Calculated properties

With HSEsol, we obtain for a platinum-for-iridium substitution (Pt_Ir) in tetragonal Rb₃IrO₄ (I4/mmm) (site fraction 1/4) a calculated largest gap near EF of 1.503 eV, a calculated E_gap (HOMO-LUMO) of 1.503 eV and a maximum local spin moment of 1.024 μB.

Calculations on monoclinic VHf₂SeS₅ (Cm) with DFT-r2SCAN yield a magnetic moment per atom of 0.1 μB per atom.

Calculations on the neutral oxygen interstitial (Oᵢ) in trigonal disodium hexafluorozirconate (P3̄1m) (27-site supercell, all Δμ = 0 relative to the elemental phases) with DFT (LDA) (remark: doubtful: it includes the strain energy of another functional's geometry) yield a formation energy of 2.2 eV.

Calculations on the (001) surface of Hf6CuZn5 (Immm) (20.7 Å film) with DFT-PBEsol yield a calculated band gap of 0.0 eV.

With r²SCAN+SOC, we obtain for the (100) facet of monoclinic BaPt₂GeBi (P2₁/m) (4.8 Å thick layer) a work function Φ of 3.0 eV.

With DFT-r2SCAN, we obtain for the (112̄0) facet of hexagonal PdCu₂Sn₂ (P6̄m2) (8.8 Å thick layer) a work function Φ of 4.6 eV.

Calculations on the neutral zinc self-interstitial (Znᵢ) in tetragonal YRu₂Zn₂C (P4/mmm) (24-atom host supercell) with DFT-r2SCAN yield a greatest distance moved by any host atom of 0.459 Å.

Calculations on the (112̄0) facet of trigonal ordered ZrSb₀.₅As₀.₂₅P₀.₂₅ (P3̄m1) (3.8 Å thick layer) with DFT-r2SCAN yield a density of states within about 0.2 eV of the Fermi energy of 0.512 states/eV per atom.

With DFT-r2SCAN, we obtain for the (001) facet of tetragonal Ti₄Pd₄Au₃ (I4/mmm) (15.7 Å thick layer) a surface energy of 2.1 J m-2.

With r²SCAN+D3(BJ)-ATM, we obtain for Bi substituting for Ir in α-Li2IrO3 (1 in 6) a substitutional energy of 0.0 eV.

With DFT-r2SCAN, we obtain for a neutral O interstitial in YRh3Cu2 (P6/mmm) (36-atom cell) a greatest distance moved by any host atom of 0.112 Å.

With HISS, we obtain for the (100) facet of orthorhombic GdPd₂Si (Pnma) (7.3 Å thick layer) a calculated band gap of 0.0 eV.

With PBE0, we obtain for V substituting for Ni in 2H-BaNiO3 (P63/mmc) (1 in 6) a cell spin magnetic moment of 1 μB and a maximum local spin moment of 0.532 μB.

Calculations on a neutral Ti vacancy in Ti3TaC2 (R-3m) (24-atom cell, from the pure elements) with DFT-r2SCAN yield a formation energy of 4.2 eV.

Calculations on an aluminum-for-tin substitution (Al_Sn) (next to 1 Ge and 3 Sn) in trigonal Sn₅Ge₇ (P3) (site fraction 1/15) with DFT-HSE06 yield a substitutional energy of 0.2 eV.

Calculations on a neutral vanadium-site vacancy (v_V) (site 3 of 5) in orthorhombic V₁₂CuGe₃ (Pmmm) (32-atom host supercell) with DFT-r2SCAN yield a density of states within about 0.4 eV of the Fermi energy of 1.134 states/eV per atom.

With vdW-DF-cx, we obtain for monoclinic CrMn₂AuN (P2) a density of states within about 0.4 eV of the Fermi energy of 0.836 states/eV per atom and a maximum local spin moment of 2.900 μB.

With mBEEF, we obtain for neutral antisite carbon on the silicon sublattice (C_Si) (3-fold site) in monoclinic ordered Ge₀.₂Si₀.₈C (C2) (40-atom host supercell) a calculated largest gap near EF of 1.141 eV and a calculated E_gap (HOMO-LUMO) of 1.141 eV.

Calculations on NiCu3Al6 (P3m1) with DFT-HSE06 yield a density of states within about 0.4 eV of the Fermi energy of 0.193 states/eV per atom.

Calculations on an antimony-for-tellurium substitution (Sb_Te) in orthorhombic ordered Cd₀.₇₅Hg₀.₂₅Se₀.₅Te₀.₅ (Cmm2) (site fraction 1/8) with DFT-r2SCAN yield an a-axis lattice constant of 8.939 Å, a unit-cell edge length b of 8.936 Å, a unit-cell parameter c of 6.407 Å, an average distance from the dopant site to its 4 nearest neighbors of 2.747 Å and a relative change in mean atomic volume of -0.229 %.

Calculations on rhombohedral Hf₂TaS₃Se₃ (R3) with r²SCAN+D3(BJ) yield a calculated band gap of 0.0 eV.

With PBEsol+D3(BJ), we obtain for an atomically thin sheet of rhombohedral BaBi₂O₄ (R3̄m) (number of layers: 3) an E_vac − E_VBM of 4.6 eV.

With DFT-r2SCAN, we obtain for monoclinic Sc₂Ta₃C₄ (C2/m) an a-axis lattice constant of 10.53 Å, a unit-cell edge length b of 3.164 Å, a unit-cell parameter c of 7.884 Å, a D_calc of 9.824 g/cm3, a mean nearest-neighbor separation of 2.181 Å and a lattice parameter β (conventional cell) of 118.8 °.

Calculations on monoclinic CrW₅B₈ (C2) with DFT-PBEsol yield an avg. distance from Cr to its 7 NNs of 2.258 Å and an avg. distance from W to its 7 NNs of 2.323 Å.